First-principles data

With DFT (PBE), we obtain for TiTaO4 in P-4m2, #115 a magnetic moment of 0.15 μB per atom.
With DFT (PBE), we obtain for FePtPd in P3m1 (on the lattice of FePtNi) a magnetic moment of 1.19 μB per atom.
Calculations on FeIn2 in Fmmm, #69 with DFT (PBE) yield a magnetic moment of 0.00 μB per atom.
Calculations on AgCuMn2As2 in Pm, #6 (+1.5% axial strain in the [100] direction) with DFT (LDA) yield a magnetic moment of 0.00 μB per atom.